First-principles data

GGA-PBEsol run on tetragonal CsO2 (space group I4/mmm), -1% biaxial strain in the (001) plane finished: D(E) averaged from about 0.2 eV below to about 0.2 eV above EF = 2.170 states/eV per atom, mean Fermi velocity ⟨vF⟩ = 1.039 10⁵ m/s, strain energy per atom = 0.864 meV per atom, avg. in-plane stress (+ = tension) = -0.603 GPa
GGA-PBEsol run on HfZn2Ge (space group #123) finished: D(E) averaged from about 0.2 eV below to about 0.2 eV above EF = 0.363 states/eV per atom, mean Fermi velocity ⟨vF⟩ = 7.268 10⁵ m/s, shear modulus (VRH average) = 59.89 GPa, Hill Young's modulus EH = 153.3 GPa, elastic constant C11 = 202.7 GPa, elastic constant C12 = 87.56 GPa